Calculated properties

r2SCAN run on TlNa2PSe4 (I-42m, #121), on the lattice of Na2TlPS4 finished: conduction-band effective mass = 1.22 m_e
MS1 run on hexagonal GaS, -0.75% uniaxial strain along [11-20] finished: conduction-band effective mass = 0.50 m_e
TPSS run on MnH12TeO9 (R3, #146), at 3 GPa finished: conduction-band effective mass = 1.99 m_e
r²SCAN+D3(BJ) run on C2HgN2 (I-42d, #122) finished: conduction-band effective mass = 1.29 m_e